DFT results

an index that was given by hand predicts that MgTiN2 (R-3m) (gap: HSE06, wavelength: 633, pitch: 285, height: 316) (remark: with an index that was given by hand) has a metalens zone efficiency at 633 nm of 80 %, an index of refraction of the film at 633 nm of 3.15 and a film k at 633 nm of 0.00.